Ca₂NiTcO₆ (#14) by r2SCAN+U -> D_calc 4.89 g/cm^3, formation energy with respect to competing phases 0 meV/atom, total DOS at the Fermi energy 0.17 per eV per atom
BaRuSi (#129) by r2SCAN+rVV10 -> D_calc 5.11 g/cm^3, cohesive energy (E_coh) 5.19 eV atom⁻¹, total DOS at the Fermi energy 0.54 per eV per atom
PbCdSe₂ (#156) by r2SCAN+rVV10 -> D_calc 6.75 g/cm^3, formation energy with respect to competing phases 49 meV/atom, cohesive energy (E_coh) 3.11 eV atom⁻¹
Rb₄Fe₃Cl₁₂ (#166) by r2SCAN+U+rVV10 -> D_calc 3.25 g/cm^3, formation energy with respect to competing phases -3 meV/atom
LiCu₄FeO₈ (#12) by DFT (r2SCAN) -> D_calc 5.44 g/cm^3, formation energy with respect to competing phases 70 meV/atom, cohesive energy (E_coh) 4.12 eV atom⁻¹, total DOS at the Fermi energy 0.37 per eV per atom
Zn₂GeSe₄ (#121) by r2SCAN+rVV10 -> D_calc 5.14 g/cm^3, formation energy with respect to competing phases 4 meV/atom, cohesive energy (E_coh) 3.20 eV atom⁻¹
Ti₃Fe₃Si₂B (#189) by DFT (r2SCAN) -> D_calc 5.75 g/cm^3, formation energy with respect to competing phases 56 meV/atom, cohesive energy (E_coh) 5.46 eV atom⁻¹, total DOS at the Fermi energy 0.31 per eV per atom
Cu₂HfTe₃ (#12) by DFT (r2SCAN) -> D_calc 7.45 g/cm^3, formation energy with respect to competing phases 84 meV/atom, cohesive energy (E_coh) 3.97 eV atom⁻¹, total DOS at the Fermi energy 0.04 per eV per atom